Simulation summary

* Ni at the (11-21)[1-100] symmetric tilt grain boundary in hcp Ru, substituting on the most open Ru site, one solute atom per 0.84 nm²: r²SCAN (remark: this method missed its lab check) segregation energy relative to a substitutional site in bulk Ru (negative = favorable segregation) -0.39 eV